{"formula": "the gas-phase dissociation Hhfac⁺ → hfac⁺ (rearranged) + H", "case": "parent molecule: hexafluoroacetylacetone (enol), hfac: the neutral radical of the hexafluoroacetylacetonato ligand", "xc": "ωB97M-V//ωB97X-D3(BJ)", "remark": "not checked against measurements", "dissociation energy D_0 [eV]": 3.99}
{"formula": "the gas-phase dissociation Mn(allyl)2⁻ → Mn(allyl) + allyl⁻", "xc": "ωB97M-V//ωB97X-D3(BJ)", "remark": "not checked against measurements; a ground state's spin is unsure", "dissociation energy D_0 [eV]": 2.38}
{"formula": "the gas-phase dissociation CH3⁻ → CH2 + H⁻", "xc": "ωB97M-V//ωB97X-D3(BJ)", "remark": "not checked against measurements", "dissociation energy D_0 [eV]": 4.00}
{"formula": "the gas-phase dissociation Si2H5Cl⁻ → SiH3SiHCl + H⁻", "case": "parent molecule: chlorodisilane", "xc": "ωB97M-V//ωB97X-D3(BJ)", "remark": "not checked against measurements", "dissociation energy D_0 [eV]": 3.15}
{"formula": "SnI3⁺ + Br dissociation pathway of isolated SnBrI3⁺", "xc": "ωB97M-V//ωB97X-D3(BJ)", "remark": "not checked against measurements", "dissociation energy D_0 [eV]": 1.23}
{"formula": "splitting of gaseous TiS⁻ into a neutral titanium atom and a singly charged sulfur anion", "xc": "ωB97M-V//ωB97X-D3(BJ)", "remark": "not checked against measurements; spin-contaminated; a ground state's spin is unsure", "dissociation energy D_0 [eV]": 3.71}
{"formula": "gas-phase fragmentation of precursor ion B(SiH3)Cl2⁺ to product ion BCl2⁺ and neutral SiH3", "xc": "ωB97M-V//ωB97X-D3(BJ)", "remark": "not checked against measurements", "dissociation energy D_0 [eV]": 1.24}
{"formula": "gas-phase dissociation Mo(NtBu)Cl⁺ → Mo(NtBu)⁺ + Cl", "xc": "ωB97M-V//ωB97X-D3(BJ)", "remark": "not checked against measurements", "dissociation energy D_0 [eV]": 3.67}
{"formula": "dissociation of rearranged ScH2(OH)⁺ into ScH(OH) and H⁺ in the gas phase", "xc": "ωB97M-V//ωB97X-D3(BJ)", "remark": "not checked against measurements", "dissociation energy D_0 [eV]": 9.38}
{"formula": "gas-phase dissociation Sn(NEtMe)3⁺ → Sn(NEtMe)2 + NEtMe⁺ (rearranged)", "xc": "ωB97M-V//ωB97X-D3(BJ)", "remark": "not checked against measurements; the ion is at best metastable", "dissociation energy D_0 [eV]": -0.11}
{"formula": "the gas-phase dissociation SiBr3I⁺ → SiBr2I + Br⁺", "xc": "ωB97M-V//ωB97X-D3(BJ)", "remark": "not checked against measurements", "dissociation energy D_0 [eV]": 5.74}
{"formula": "the gas-phase dissociation Se(NH2)(OiPr)⁻ → Se(OiPr)⁻ + NH2", "xc": "ωB97M-V//ωB97X-D3(BJ)", "remark": "not checked against measurements", "dissociation energy D_0 [eV]": 1.04}
{"formula": "Si(SiH3)Cl2⁺ + Cl dissociation pathway of isolated Si(SiH3)Cl3⁺", "xc": "ωB97M-V//ωB97X-D3(BJ)", "remark": "not checked against measurements", "dissociation energy D_0 [eV]": 2.06}
{"formula": "gas-phase dissociation WF5(OEt)⁺ → WF4(OEt) + F⁺", "xc": "ωB97M-V//ωB97X-D3(BJ)", "remark": "not checked against measurements; the ion is at best metastable", "dissociation energy D_0 [eV]": 11.49}
{"formula": "gas-phase dissociation TiF4(OMe2)⁺ (in loosely held pieces) → TiF3(OMe2)⁺ + F", "xc": "ωB97M-V//ωB97X-D3(BJ)", "remark": "not checked against measurements", "dissociation energy D_0 [eV]": 2.23}
{"formula": "the gas-phase dissociation i-C3F7CN⁻ (much stretched) → CF3CF(CF2)CN + F⁻", "case": "parent molecule: heptafluoroisobutyronitrile", "xc": "ωB97M-V//ωB97X-D3(BJ)", "remark": "not checked against measurements", "dissociation energy D_0 [eV]": 3.22}